Task: estimate the transition-state theory on rev-vdW-DF2//r2SCAN+rVV10 result for the reaction Hf(NMe2)4 → Hf(NMe2)3* + NMe2* (Hf(NMe2)4 = tetrakis(dimethylamido)hafnium) at a full inhibitor layer of aniline (bound by aniline → C6H6N* + ½ H2; 2.7 per nm²), less one molecule per cell, on bare W(110) surface (1.48 nm² cell, gas at 10 Pa) (remark: not checked against measurements; from a constrained structure, not a true saddle; with estimated vibrations).
Answer: log10 of the rate constant of the reaction from the adsorbed state in s⁻¹ (250 °C) -4.9

Task: estimate the transition-state theory on optB88-vdW//r2SCAN+rVV10 result for the reaction [C6H5N]H* + MoO2Cl2 → [C6H5N]MoO2Cl* + HCl at a full inhibitor layer of aniline (bound by aniline → C6H6N* + H*; 1.7 per nm²), less one molecule per cell, on unpassivated a-HfO2 slab without adsorbates (1.19 nm² cell, gas at 10 Pa) (remark: not checked against measurements; one patch of a glass that a learned potential made; the reference layer relaxed to a lower form; with estimated vibrations).
Answer: log10 of the reaction probability per collision (400 °C) 0.0

Q: What does transition-state theory on rev-vdW-DF2//r2SCAN+rVV10 give for the reaction [C4H9S]* + ZrCp(NMe2)3 → NMe2* + [C4H9S]Zr(C5H5)(NMe2)2 (ZrCp(NMe2)3 = (cyclopentadienyl)tris(dimethylamido)zirconium) at a full inhibitor layer of butanethiol (bound by BuSH → C4H9S* + ½ H2; 5.6 per nm²), less one molecule per cell, on clean TiN(100) surface (1.78 nm² cell, gas at 10 Pa) (remark: not checked against measurements; from a constrained structure, not a true saddle; the reference layer relaxed to a lower form; with estimated vibrations)?
A: The log10 of the reaction probability per collision (250 °C) is -54.1.

Task: estimate the transition-state theory on HSE06-D3(BJ)//r2SCAN+rVV10 result for bis(ethylcyclopentadienyl)ruthenium adsorbed on a full inhibitor layer of benzoic acid (bound by PhCOOH + OH* → C7H5O2* + H2O; 3.4 per nm²), less one molecule per cell, on OH-terminated amorphous SiO2 (4.1 OH nm⁻²) (1.45 nm² cell) (remark: not checked against measurements; one patch of a glass that a learned potential made; the slab has a lower form; with estimated vibrations).
Answer: Arrhenius activation energy of molecular desorption (250 °C) 1.15 eV, log10 of the rate constant of molecular desorption in s⁻¹ (150 °C) 4.6, log10 of the rate constant of molecular desorption in s⁻¹ (250 °C) 7.2 and log10 of the rate constant of molecular desorption in s⁻¹ (350 °C) 9.0